First-principles data

SCAN gives ordered Ba$_{0.25}$Sr$_{0.5}$Ca$_{0.25}$Se (Cmmm) (remark: doubtful: it includes the strain energy of another functional's geometry) an energy of mixing from Ba3CaSe4 and Sr3CaSe4 in the Cmmm structure of -2.28 meV/atom.